First-principles data

We ran PBE+D3(BJ) on Sb₂Ga₂Se₄TeS [Pm] and found that its density of electronic states g(E) within roughly 0.4 eV on either side of the Fermi level is 0.242 states/eV per atom.